Calculated properties

With r2SCAN, we obtain for NiFe [Pm-3m] (remark: doubtful) a mean Fermi velocity of 2.875 10⁵ m/s. With r2SCAN, we obtain for Cs2FeBrF6 [I4/mmm] (collinear AFM, moments changing sign from one (110) plane to the next) (remark: doubtful: the cells may differ in a second way, such as a distortion that only some of them made, so their differences needn't come from the stated change) a volume of 19.9 Å³/atom.